DFT results

crystal & symmetry & system & method & remark & result \\
\hline
GeSi$_{3}$ & P$\bar{4}$m2 & H on the Ge site, ordered alloy & HSE & may be too deep; this method missed its lab check on levels & zero-phonon line energy E$_{ZPL}$ for capture of a hole by the defect with charge -1 0.63 eV; Franck–Condon shift for hole capture at charge -1 0.26 eV; mean phonon energy of the q → q + 1 hole-capture transition with q = -1 27 meV; lower bound on the Huang–Rhys factor S for hole capture in charge state -1 9.9; classical barrier ΔE$_{b}$ for non-radiative hole capture in the -1 charge state 0.13 eV; E$_{em}$ (radiative h⁺ capture, initial charge -1) 0.37 eV \\
Al$_{3}$YN$_{4}$ & Cm & Hf on the Al site, ordered alloy, Wyckoff position 2a, coordinated by 4 N at an average distance of 1.95 Å & DD-RSH-CAM & this method missed its lab check on levels & zero-phonon line energy E$_{ZPL}$ for capture of a hole by the defect with charge 0 4.11 eV; Franck–Condon shift for hole capture at charge 0 0.95 eV; mean phonon energy of the q → q + 1 hole-capture transition with q = 0 65 meV; lower bound on the Huang–Rhys factor S for hole capture in charge state 0 14.7; classical barrier ΔE$_{b}$ for non-radiative hole capture in the 0 charge state 2.62 eV; E$_{em}$ (radiative h⁺ capture, initial charge 0) 3.16 eV \\
wurtzite gallium nitride & P6$_{3}$mc & Bi on the Ga site & r²SCAN with HSE06 band edges & - & zero-phonon line energy E$_{ZPL}$ for capture of a hole by the defect with charge 0 1.96 eV; Franck–Condon shift for hole capture at charge 0 0.52 eV; mean phonon energy of the q → q + 1 hole-capture transition with q = 0 65 meV; lower bound on the Huang–Rhys factor S for hole capture in charge state 0 7.9; classical barrier ΔE$_{b}$ for non-radiative hole capture in the 0 charge state 1.02 eV; full width at half maximum of the emission band at 300 K for hole capture at charge 0 0.47 eV \\
HfSiO4 & I41/amd & Nb on Hf's site & HSE & this method missed its lab check on levels & zero-phonon line energy E$_{ZPL}$ for capture of a hole by the defect with charge 0 3.81 eV; Franck–Condon shift for hole capture at charge 0 0.89 eV; mean phonon energy of the q → q + 1 hole-capture transition with q = 0 96 meV; lower bound on the Huang–Rhys factor S for hole capture in charge state 0 9.3; classical barrier ΔE$_{b}$ for non-radiative hole capture in the 0 charge state 2.40 eV; E$_{em}$ (radiative h⁺ capture, initial charge 0) 2.92 eV \\
cubic zinc telluride & - & Cu at an interstitial site & r²SCAN+rVV10 with HSE06 band edges & a lower state may be missing; the guest may have taken a host atom's site & zero-phonon line energy E$_{ZPL}$ for capture of a hole by the defect with charge -1 1.76 eV; Franck–Condon shift for hole capture at charge -1 0.17 eV; mean phonon energy of the q → q + 1 hole-capture transition with q = -1 19 meV; lower bound on the Huang–Rhys factor S for hole capture in charge state -1 8.9; classical barrier ΔE$_{b}$ for non-radiative hole capture in the -1 charge state 3.73 eV; full width at half maximum of the emission band at 300 K for hole capture at charge -1 0.23 eV \\
wurtzite aluminum nitride & P6$_{3}$mc & Hf on the Al site & HSE & a lower state may be missing; this method missed its lab check on levels & zero-phonon line energy E$_{ZPL}$ for capture of a hole by the defect with charge 0 4.94 eV; Franck–Condon shift for hole capture at charge 0 0.98 eV; mean phonon energy of the q → q + 1 hole-capture transition with q = 0 75 meV; lower bound on the Huang–Rhys factor S for hole capture in charge state 0 13.2; classical barrier ΔE$_{b}$ for non-radiative hole capture in the 0 charge state 3.98 eV; E$_{em}$ (radiative h⁺ capture, initial charge 0) 3.96 eV \\
InAl7N8 & Cm & Cr on Al's site, an ordered alloy, on the 4b site with 4 N neighbours at a mean 1.89 Å & DD-RSH-CAM & this method missed its lab check on levels & ZPL energy for electron capture by the +1 charge state 3.01 eV; reorganisation energy λ for electron capture by a centre of charge +1 1.01 eV; average phonon energy ⟨ħω⟩ for electron trapping at a defect of charge +1 94 meV; HR factor S, lower limit (e⁻ capture, charge state +1) 10.8; configuration-coordinate crossing-point barrier for electron capture by the +1 charge state 0.98 eV; luminescence band maximum for radiative capture of an electron by the defect with charge +1 1.99 eV \\
AlIn$_{3}$As$_{4}$ & P$\bar{4}$3m & Ni on the Al site, ordered alloy & r²SCAN+rVV10 with HSE06 band edges & this method missed its lab check on levels & zero-phonon line energy E$_{ZPL}$ for capture of a hole by the defect with charge -1 0.55 eV; Franck–Condon shift for hole capture at charge -1 0.12 eV; mean phonon energy of the q → q + 1 hole-capture transition with q = -1 18 meV; lower bound on the Huang–Rhys factor S for hole capture in charge state -1 6.4; classical barrier ΔE$_{b}$ for non-radiative hole capture in the -1 charge state 0.41 eV; full width at half maximum of the emission band at 300 K for hole capture at charge -1 0.19 eV \\